Computed values

N vacancy with added O near the SiO2/Si3N4 interface, z = 0.7 Å into amorphous Si3N4, with z = 0 at interface 1 by HISS (remark: one site in one model; not checked against measurements) => detachment energy of oxygen as a free atom, with the charge state staying at 0 8.14 eV, detachment energy of oxygen as a free atom, with the charge state staying at -1 7.74 eV, energy gain on capture of a free O atom (positive if bound), Fermi level at the a-Si3N4 conduction band minimum 7.74 eV
a Si dangling bond (backed by three O) with added O near the interface of SiO2 on Si0.75Ge0.25(001) strained to Si, 3.6 Å into the amorphous SiO2 from interface 2 by r²SCAN (remark: one site in one model; a lower electronic state wasn't relaxed; the site was built around H, so may be tight; a lower structure may be missing; the passivant also bonds to other atoms; not checked against measurements) => detachment energy of oxygen as a free atom, with the charge state staying at -1 7.21 eV